GGA-PBEsol gives In$_{4}$GaP$_{2}$Sb$_{3}$ (space group R3m) (-1% (0001) biaxial strain) (remark: without LO-TO splitting) a highest zone-center phonon of 334 cm⁻¹.
r²SCAN predicts that delta-AuSn (space group P63/mmc) (+1.2% biaxial strain in the (0001) plane) has a density of states within about 0.2 eV of the Fermi level of 0.320 states/eV per atom, a mean Fermi velocity of 11.99 10⁵ m/s, an energy relative to the unstrained cell of 3.229 meV/atom and a mean in-plane stress, positive in tension of 1.823 GPa.